Simulation summary

According to r2SCAN, a neutral nickel vacancy defect in RhNiCu2 (space group R-3m) (36-atom host supercell) has an electronic density of states near the Fermi level (within about 0.4 eV) of 0.950 states/eV per atom, a spin polarization ratio near the Fermi energy of -37.51 %, a net spin magnetic moment per cell of 7.362 Bohr magnetons and a largest atomic spin magnetic moment of 0.657 Bohr magnetons.
According to r2SCAN, B substituting for C (next to 3 Si and 1 Ti) in NbTi2Si2C5 (space group P3m1) (1 in 15) has an a of 3.274 Å, a cell length c of 13.35 Å, an average nearest-neighbor distance at the 4-coordinate dopant site of 2.046 Å and a relative change in volume per atom of 1.269 %.
At the r2SCAN+D3(BJ) level, Hf6P3SeS5 (space group Cm) shows an electronic density of states near the Fermi level (within about 0.4 eV) of 0.278 states/eV per atom and a formation energy referenced to the R-3m phases of Hf2PSe2 and Hf2PS2 of 0.547 meV/atom.
According to SOGGA, the (100) surface of HfZrNb2Sn2 (space group I4mm) (8.0 Å film) has an electronic density of states near the Fermi level (within about 0.2 eV) of 1.254 states/eV per atom.
According to SevenNet-0 (machine-learned potential), SiCO4 (space group P1) has an atomic volume of 12.3 A^3/atom.
According to PBEsol, a neutral Te vacancy (next to 1 Ca and 5 La) in CaLa3Te4 (space group Cmmm) (32-atom cell, from the pure elements) has a defect formation enthalpy ΔHf of 4.03 eV.
According to PBEsol, PdRhRu12 (space group P2/m) has a vL (polycrystal) of 6.819 km s⁻¹, a vt (polycrystal) of 3.923 km s⁻¹ and an elastic-constant Debye temperature TD of 545.2 K.
At the optB88-vdW level, a neutral aluminum antisite on the titanium site in Ti6Al2N (space group P-3m1) (vs. pure elements, 27 atoms/cell) (remark: doubtful: it includes the strain energy of another functional's geometry) shows a defect formation enthalpy ΔHf of 0.27 eV.
According to PBEsol, a neutral indium vacancy defect (next to 4 S) in AgIn5S4Se4 (space group P-42m) (28-atom host supercell) has a calculated largest spacing between adjacent energy levels near the Fermi level of 0.692 eV and a calculated energy separation between the highest filled and lowest empty states of 0.000 eV.
According to r2SCAN, a titanium substitutional on cobalt in CsCl-type CoSi (with 12.5% titanium) (remark: doubtful) has an a of 2.801 Å, an average nearest-neighbor distance at the 8-coordinate dopant site of 2.465 Å and a relative change in volume per atom of 4.211 %.
According to LDA, an aluminum substitutional on nickel in NbNi2Si2 (space group I4/mmm) (on 1 of 10 sublattice sites) has an electronic density of states near the Fermi level (within about 0.4 eV) of 0.423 states/eV per atom.
At the N12 level, Zn substituting for Ga in BaSbGaS4 (space group P21/m) (1 in 4) shows a calculated largest spacing between adjacent energy levels near the Fermi level of 1.900 eV and a calculated energy separation between the highest filled and lowest empty states of 0.000 eV.
At the PBEsol level, V3Ru2Fe2 (space group R-3m) (remark: without LO-TO splitting) shows a highest-frequency Γ mode without LO–TO splitting of 268 1/cm.
According to PET-OMat-S+D3(BJ) (machine-learned potential), a neutral cadmium self-interstitial in hexagonal CsCdBr3 (vs. pure elements, 30 atoms/cell) has a defect formation enthalpy ΔHf of 1.62 eV.
At the HSE06 level, the (110) facet of BaScAuS3 (space group Cmcm) (d_slab = 11.3 Å) shows an IP of 5.60 eV.
At the optPBE-vdW level, the (100) facet of Pd2ZnIn2 (space group P4/mbm) (d_slab = 6.9 Å) (remark: doubtful: it includes the strain energy of another functional's geometry) shows a surface energy of 1.15 J/m2.
According to r2SCAN+rVV10, a neutral lead antisite on the selenium site (site 1 of 3) in Pb5SSe3Te (space group Cm) (vs. pure elements, 30 atoms/cell) (remark: doubtful) has a defect formation enthalpy ΔHf of 2.77 eV.
According to r2SCAN, Sc3RuGa2AlZn2 (space group Amm2) has a vt (polycrystal) of 2.791 km s⁻¹ and an elastic-constant Debye temperature TD of 358.5 K.
According to HSE06, Hf5NbN6 (space group R32) has an electronic density of states near the Fermi level (within about 0.4 eV) of 0.223 states/eV per atom, a modulus of rigidity (Hill average) of 178.6 GPa, an E_Hill of 444.3 GPa, a single-crystal elastic constant C11 of 574.5 GPa, a single-crystal elastic constant C12 of 155.8 GPa and a single-crystal elastic constant C13 of 135.4 GPa.
According to r2SCAN, the (010) surface of Sc3As2S (space group Immm) (5.3 Å film) has a mean nearest-neighbour distance of 2.657 Å, a film thickness measured between the outermost atomic centers of 3.103 Å and a smallest interatomic separation of 2.597 Å.
At the r2SCAN level, the (010) facet of Pb5S2SeTe2 (space group Imm2) (d_slab = 9.3 Å) shows an electron affinity (EA) of 3.55 eV.
According to HSE06, Bi2InO4F (space group C2/m) has an a of 10.71 Å, a b-axis lattice constant of 3.419 Å, a cell length c of 6.840 Å, a density of 9.044 g/cc, a mean nearest-neighbour distance of 2.264 Å and a cell angle beta (conventional cell) of 115.4 °.
According to PBEsol, the (100) facet of Y3Ir (space group Pnma) (d_slab = 3.6 Å) has an electronic density of states near the Fermi level (within about 0.2 eV) of 1.434 states/eV per atom.
At the LDA level, Sb6S4Te5 (space group Cm) (remark: doubtful: the gap is so narrow that the bands may be inverted) shows a me* of 0.17 m_e.